Simulation summary

As2Cu2Y [#164] / GGA-PBEsol / average volume per atom 18 Å3/atom
K2BaTa2O7 [I4/mmm] / SCAN+rVV10 / average volume per atom 15 Å3/atom